compound & symmetry & system & functional & ionization potential [eV] \\
\hline
orthorhombic TaNaO$_{3}$(001) slab & Pnma & 5.5 Å film & HSE06 & 7.19 \\